Calculated properties

With transition-state theory with Eckart tunneling on PBE0-D3(BJ)//ωB97X-D3(BJ), we obtain for the abstraction reaction SiH(CH3)3 + Cl → SiH(CH2)(CH3)2 + HCl in the gas phase a decadic logarithm of the reaction rate constant in cm³ per molecule per second at 100 °C in the high-pressure limit of -9.4, a decadic logarithm of the reaction rate constant in cm³ per molecule per second at 200 °C in the high-pressure limit of -9.3, a decadic logarithm of the reaction rate constant in cm³ per molecule per second at 300 °C in the high-pressure limit of -9.4 and a decadic logarithm of the reaction rate constant in cm³ per molecule per second at 400 °C in the high-pressure limit of -9.5.
With DFT (r2SCAN), we obtain for Ti_Hf-Al_Hf in o-hafnium dioxide (space group Pca21) (lowest formation energy configuration for each q) (remark: the pair may not be bound; not checked against measurements) a relaxation volume at charge -2, Fermi level at the top of the valence band of -0.1 Å3 and a relaxation volume of the defect with charge -2, electron chemical potential at the CBM of -3.7 Å3.
With r2SCAN+rVV10, we obtain for polar orthorhombic (Pca21) Hf0.5Zr0.5O2 with Al on 6.25% of the cation sites and compensating vacancies on 1.56% of the O sites ((001) film at +1% biaxial strain, one quasi-random Hf15Zr15Al2O63 cell, uniform polarization reversal with the polar and spacer layers swapping roles) (remark: not checked against measurements) an energy barrier to polarisation reversal, ΔE_b of 22.9 meV per formula unit, a total energy change on polarization reversal with the dopant configuration frozen of 17.2 meV per formula unit and a ferroelectric polarization P_s along c, half of the total reversal 2P_s of 38.5 μC/cm².
With r2SCAN+rVV10, we obtain for the band of the O-H stretch of hydrogen-bonded OH bonded to two Al (the higher in wavenumber of 2 such; one mode per cell) at the reacting site after the step O-H* + (O)2MoF4* → (O)3MoF3* + HF (earlier: MoF6 binds at O-H and loses F as HF, then the grafted group loses F as HF to another O-H) on hydroxylated α-Al2O3(0001), with 15.3 bridging OH per nm² (1.4 nm² cell) (remark: not checked against measurements; the product may have lower forms) an infrared intensity per cell for polarization perpendicular to the surface of 1.1 km/mol.
With r2SCAN+rVV10//rev-vdW-DF2, we obtain for the reaction Ir(EtCp)(CO)2* → Ir(cyclo[C(CHCH3)CHCHCHCH])(CO)2* + H* on Ir(111) precovered with 5.6 CO per nm² (in-plane cell area 1.61 nm²) (remark: the same calculation in rev-vdW-DF2 missed its lab check on clean surfaces' barriers; any barrier to entering the layer is left out) an E_TS − E(gas-phase reactant) of -2.53 eV.
Calculations on an O atom (bonded to 1 In, 1 Ga and 2 Zn; 3.71 Å from the defect) at an O vacancy with one H 3.0 Å away (charge -1; as H on metal; the missing O was bonded to 1 In and 2 Zn; the metals nearest to the vacant site are In at 1.5 Å, Zn at 1.7 Å, Zn at 2.6 Å, Ga at 3.1 Å and Zn at 3.1 Å) in a-In–Ga–Zn–O with cation ratio In:Ga:Zn = 1:1:4 with DFT (r2SCAN) (remark: such values missed their lab check; a learned potential made the glass; metals trap two of the electrons, and in HSE06 such forms are almost never as stable as charge +1; the sign means little, as η is near 1) yield a ¹⁷O quadrupolar coupling constant C_Q of -2.91 MHz and a quadrupolar asymmetry of 0.91.
Calculations on an extra Ca atom in amorphous Ga2O3 (Fermi level at mid-gap) with HSE06 on r2SCAN geometries (remark: not checked against measurements; a learned potential made the glass) yield a lowest-energy charge state of 2 e.
Calculations on Ti adatom on monolayer WSe2, biaxial tensile strain ε = 3%, single-adatom limit with r2SCAN+rVV10 yield an adatom–Se bond length (shortest) at the most stable site of 2.51 angstrom, a vertical distance above the outermost atom of the clean surface, at the minimum-energy site of 1.56 angstrom, a Bader charge q in the most favorable site of 0.95 e and an abs(m_s) of the adatom from Hirshfeld partitioning, lowest-energy adsorption site of 2.42 μB.
With DD-PBE0 on r2SCAN geometries, we obtain for an excess Co atom in non-crystalline MgAl2O4 (charge state +3, E_F at midgap, averaged over the lowest-energy site of each cell) (remark: not checked against measurements; a learned potential made the glass) an E_sol (ref. free Co atom) of -0.75 eV.
With rev-vdW-DF2, we obtain for N2H4 adsorbed on Rh(111) precovered with 1.9 (Cp) per nm² (1.57 nm² cell) (remark: this method missed its lab check on clean surfaces; the clean surface's cell may differ in width) an adsorption energy penalty vs. the clean surface (positive = weaker binding) of 0.35 eV.
Calculations on an In atom (bonded to 6 O at 2.14 to 2.23 Å) in non-crystalline In-Ga oxide of metal composition In:Ga = 1:2 (no defects, quench #5) with DFT (r2SCAN) (remark: such values missed their lab check, which had only other elements; a learned potential made the glass) yield a ¹¹⁵In quadrupolar coupling constant C_Q of -142 MHz and a quadrupolar asymmetry of 0.13.
Calculations on an O atom (bonded to 1 In and 2 Ga; 2.75 Å from the defect) at an O vacancy (charge +2; the missing O was bonded to 1 In, 2 Ga and 1 Zn; nearest metals In at 2.4 Å, Ga at 2.5 Å, Zn at 2.7 Å, Ga at 2.8 Å and Zn at 3.2 Å) in amorphous In-Ga-Zn oxide (In:Ga:Zn = 1:4:1) with HSE06 on r2SCAN geometries (remark: such values missed their lab check; a learned potential made the glass; includes a lasting rearrangement of the glass; the sign means little, as η is near 1) yield a ¹⁷O quadrupolar coupling constant C_Q of 4.98 MHz.
Calculations on In on Sn's site next to In on Sn's site in rutile SnO2 (space group P42/mnm) (charge -1, spin 1/2, about Cs symmetry, nucleus: Sn with 6 O at 2.03 to 2.07 Å, 4.68 Å from the atom with the most spin) with hybrid DFT (HSE06) (remark: the isotropic part lacks core polarization) yield a tin-119 hyperfine tensor eigenvalue with the smallest absolute value of 15.7 MHz, an A(¹¹⁹Sn) principal value (middle in magnitude) of 15.7 MHz and an A(¹¹⁹Sn) principal value (largest in magnitude) of 17.0 MHz.
Calculations on the reaction Si-H + NH3 → Si-NH2 + H2 of one molecule with one Si-H bond in amorphous Si:H at 10 at.% H concentration (cell composition H12Si108) (mean from a sample of 3 typical bonds) with r2SCAN on r2SCAN+rVV10 geometries (remark: the same calculation in r2SCAN+rVV10 missed its lab check on reaction energies; a learned potential made the glass; some cells of the glass have a lower form) yield a ΔE_r (free gas + empty glass → reacted glass + free gaseous byproduct, < 0 if favorable) of 0.03 eV.
Calculations on the reaction SiI4* → SiI3* + I* on Mo/Si-terminated tetragonal MoSi2(110) with harmonic transition-state theory on rev-vdW-DF2 (remark: this method missed its lab check on barriers; the barrier may be too low, as DFT didn't follow the whole path) yield a lg(k_fwd/s⁻¹) at 200 °C of 9.3, a lg(k_fwd/s⁻¹) at 300 °C of 9.9, a lg(k_fwd/s⁻¹) at 400 °C of 10.3, a 300 °C reverse rate constant per site at unit coverages, log10(k/s⁻¹) of 2.2 and a log10 of the reaction probability per gas-surface collision at 300 °C of 0.0.
Calculations on the gas-phase reaction of (η5-C5H5)Ni(NO) with HI to form NiI(NO) and C5H6 with transition-state theory with Eckart tunneling on PBE0-D3(BJ)//ωB97X-D3(BJ) (remark: the same calculation in ωB97M-V missed its lab check on rates; spin-contaminated) yield a decadic logarithm of the reaction rate constant in cm³ per molecule per second at 100 °C in the high-pressure limit of -20.4, a decadic logarithm of the reaction rate constant in cm³ per molecule per second at 200 °C in the high-pressure limit of -18.6, a decadic logarithm of the reaction rate constant in cm³ per molecule per second at 300 °C in the high-pressure limit of -17.4 and a decadic logarithm of the reaction rate constant in cm³ per molecule per second at 400 °C in the high-pressure limit of -16.5.